We ran PET-OMat-S (machine-learned potential) on tetragonal TaHfSi (P4/nmm) and found that its K_0 is 159 GPa. When monoclinic Al6SbAs5 (Cm) is calculated with MACE-MPA-0 (machine-learned potential), the E_form is -0.19 eV per atom. Experimentally, unstrained WO3 (P21/c) has a smallest direct gap of 3.5 eV (direct optical gap, photoelectrochemical). We ran HSE06 on monoclinic WO3 (P21/c) (-3% uniaxial strain along [100], other dimensions held) and found that its calculated minimum vertical band gap is 3.167 eV. When Y2ScInN4 (P4/mmm) (+3% biaxial strain in the (001) plane) is calculated with MACE-MPA-0 (machine-learned potential) (remark: without LO-TO splitting), the top zone-centre optical mode is 485 cm⁻¹. We ran r2SCAN on rhombohedral Sn2MgPb2S5 (R-3m) (on the lattice of Pb2CdSn2S5) and found that its calculated minimum vertical band gap is 0.484 eV. When orthorhombic ordered Ga0.5Al0.5P0.5Sb0.5 (I212121) is calculated with MACE-MPA-0 (machine-learned potential), the E_form is -0.29 eV per atom. When LaYCu2S4 (P-3m1) is calculated with r2SCAN (remark: without LO-TO splitting), the top zone-centre optical mode is 434 cm⁻¹. When triclinic ordered KCaI2.5Br0.5 (P1) is calculated with HSE06, the mass per unit volume is 3.255 g cm⁻³, the average nearest-neighbour interatomic distance is 3.130 Å, the a-axis length is 8.061 Å, the cell length b is 8.116 Å, the cell length c is 8.968 Å and the average distance between Br and its 4 nearest neighbours is 3.179 Å. When orthorhombic AuVTi2 (Ama2) is calculated with r2SCAN, the V/N is 15.6 Å^3/atom. We ran PET-OMat-S (machine-learned potential) on trigonal Al2SrC2 (P-3m1) and found that its stiffness matrix element C44 is 91.37 GPa, its ν_VRH is 0.158, its polycrystalline P-wave velocity is 7.787 km/s, its v_t (polycrystal) is 4.965 km/s and its Debye temperature Θ_D from the average sound velocity is 668.4 K. When tetragonal Na2FrAsS4 (I-42m) is calculated with LDA, the E_form is -0.86 eV per atom. We ran r2SCAN+SOC on Mg2HgZn2Se5 (R3m) (+3% uniaxial strain along [11-20]) and found that its V/N is 25.6 Å^3/atom.